DFT results

Task: estimate the r2SCAN+rVV10 result for α-quartz SiO2(0001) with 9.7 F per nm², after adsorbing 5.6 HF per nm² (1.44 nm² cell) (remark: a rebuilt layer, which a real surface needn't reach; from a provisional projection).
Answer: mean H-F ICOHP (added H bonded to 1 F) -8.38 eV and mean H-F bond order ICOBI (added H bonded to 1 F) 0.57

Q: What does r2SCAN+rVV10 give for GaN(10-10), with one F on each top Ga and one H on each top N, after adsorbing 1.0 HF per nm² (0.99 nm² cell) (remark: from a provisional projection)?
A: The mean H-F ICOHP (added H bonded to 1 F) is -9.23 eV and the mean H-F bond order ICOBI (added H bonded to 1 F) is 0.65.